the reactant complex of the gas-phase ligand exchange Ir(Me-amd)(CO)2 + Al(CH3)3 → Ir(CH3)(CO)2 + Al(Me-amd)(CH3)2 (singlet; Me-amd: N,N'-dimethylacetamidinate) was studied in PW6B95-D3(BJ)//ωB97X-D3(BJ) (remark: not checked against measurements), where its ΔH(298 K) relative to separated reactants equals -88.0 kJ/mol.

Within transition-state theory on ωB97M-V//r²SCAN+rVV10, the reaction O-H* + O-Mn(iPr-amd)* → (O)2Mn* + HiPr-amd (later ligand exchange; following O-H* + Mn(iPr-amd)2 → O-Mn(iPr-amd)* + HiPr-amd; the grafted Mn is bonded to one O and one OH of the surface; iPr-amd = N,N'-diisopropylacetamidinato) on OH-terminated amorphous SiO$_2$ (4.1 OH/nm²) (cell cross-section 1.45 nm² parallel to the surface) (remark: r2SCAN+rVV10 missed its lab check on barriers; a second program differs on some of this step's energies; one patch of a glass that a learned potential made; the products lie above the transition state) is found to have a log10 of the rate coefficient for crossing the barrier, in s⁻¹, at 100 °C of 10.4, a log10 of the rate coefficient for crossing the barrier, in s⁻¹, at 200 °C of 10.9, a log10 of the rate coefficient for crossing the barrier, in s⁻¹, at 300 °C of 11.2 and a log10 of the rate coefficient for crossing the barrier, in s⁻¹, at 400 °C of 11.4.

An H atom (neighbours In at 1.82 Å (which has 4 O), Ga at 1.85 Å (4 O); nearest O at 2.43 and 2.45 Å) at interstitial H (charge -1; as H on metal; nearest metals In at 1.8 Å, Ga at 1.9 Å, In at 2.5 Å, Zn at 2.6 Å and In at 3.2 Å) in a-InGaZnO (In:Ga:Zn = 2:3:1) was studied in DFT-r2SCAN (remark: such values missed their lab check, which had only other elements; a learned potential made the glass; usually not the lowest form at this charge), where its NQCC C_Q for ²H equals 0.056 MHz and its asymmetry parameter η of the electric field gradient tensor equals 0.45.

Gold at a substitutional site next to the chromium interstitial (Au$_{Si}$–Cr$_{i}$) in diamond cubic Si (defect charge +1, total spin 1, approximate point group C3v) was studied in DD-PBE0 on HSE06 geometries (remark: may be spin-contaminated), where its total spin population on the Au atoms equals -0.26 electrons, its total spin population on the Cr atoms equals 3.25 electrons and its total spin population on the Si atoms equals -0.99 electrons.

The band of the antisymmetric C-H stretch of CH2 bonded to C and three Mo (one mode per cell) at the reacting site after the step ZnEt2 → ZnEt* + Et* on bare Mo(110) surface (cell covering 1.1 square nanometres) was studied in r²SCAN+rVV10 (remark: such values missed their lab check in r2SCAN+rVV10; the product may have lower forms), where its ω$_{harm}$ equals 2682 cm^-1 and its vibrational wavenumber in the harmonic approximation with hydrogen exchanged for deuterium equals 1982 cm^-1.

Within G0W0@ωB97X-D3(BJ)//ωB97X-D3(BJ), gaseous TaCl3(NEtMe) (name: trichloro(ethylmethylamido)tantalum) (remark: not checked against measurements) is found to have a binding energy of occupied level 13, counted from the highest, with levels of like energy grouped of 14.2 eV, a binding energy of occupied level 14, counted from the highest, with levels of like energy grouped of 15.4 eV, a binding energy of occupied level 15, counted from the highest, with levels of like energy grouped of 16.1 eV, a binding energy of occupied level 16, counted from the highest, with levels of like energy grouped of 16.6 eV, a binding energy of occupied level 17, counted from the highest, with levels of like energy grouped of 16.7 eV and a binding energy of occupied level 18, counted from the highest, with levels of like energy grouped of 20.2 eV.

Within r²SCAN+rVV10 on r²SCAN geometries, the recoil ejection of Sb from the surface of pristine GaSb(110) (antimony at the very top of the slab, attached through 3 Sb–Ga bonds, recoiling perpendicularly outward, 0 K, 1.58 nm² cell) (remark: not checked against measurements) is found to have a neutral Sb removal energy at frozen geometry of 5.35 eV.

Mn diffusion along the Σ27 (115)[1-10] symmetric tilt grain boundary in fcc Cu was studied in RPBE (remark: the same calculation in r2SCAN missed its lab check), where its migration barrier of the Mn_Cu–V_Cu complex in the [1$\bar{1}$0] direction equals 0.60 eV, its migration barrier of the Mn_Cu–V_Cu complex in the [55$\bar{2}$] direction equals 0.80 eV and its manganese interstitial or interstitialcy migration barrier in the [1$\bar{1}$0] direction equals 0.59 eV.

Within ωB97M-V/SMD//B3LYP-D4 with no outer waters, the aqueous conversion of [Ge(C4H4O5)(OH)3]⁻ (trigonal bipyramidal, singlet, ligand bound by 1 alcohol O and 1 carboxyl O, protonated at carboxyl O) to [Ge(C4H3O5)(OH)2]⁻ (square pyramidal, singlet, ligand bound by 1 alcohol O and 2 carboxyl O) (balanced by liquid water; ligand, in any protonation state: L-malate) (remark: not checked against measurements) is found to have a standard Gibbs energy change at 25 °C of 15.0 kJ/mol.

Ti substituting for W at the (211) twin boundary in C11b WSi$_2$ (W substitutional site, 1.6 Å off the boundary plane, 1 solute/0.85 nm²) was studied in DFT-r2SCAN (remark: not checked against measurements), where its segregation energy from substitutional solution in the WSi$_2$ bulk (negative when the solute is bound) equals -0.10 eV.

the second transition state in the aqueous cleavage of the Si-O bond of Si(CH2CH2CF3)(OH)2-OSiH3 (a cluster model of a low-k film or a silane's monolayer) by OH⁻ (3 further explicit waters, etchant at 1 mol/L, associative path; at this point: Si-O breaks) was studied in ωB97M-V/SMD//B3LYP-D4, where its Wiberg bond index of the Si–O bond to the leaving group equals 0.24, its IAO-derived charge of the silicon center equals 1.79 e and its IAO charge on the leaving O equals -1.06 e.

A free-standing (11$\bar{2}$0) nanofilm (thickness 0.82 nm) of Cu$_2$Al$_3$ (P$\bar{3}$m1) (at 300 K, for charge transport in the [0001] direction in a slab of 4 atomic planes) was studied in DFT-r2SCAN (remark: not checked against measurements), where its ballistic Landauer conductance per unit width at μ − E$_F$ = -0.2 eV equals 5.71 G₀/nm, its ballistic Landauer conductance per unit width at μ − E$_F$ = -0.1 eV equals 4.91 G₀/nm, its ballistic Landauer conductance per unit width at μ − E$_F$ = +0.1 eV equals 6.07 G₀/nm and its ballistic Landauer conductance per unit width at μ − E$_F$ = +0.2 eV equals 6.00 G₀/nm.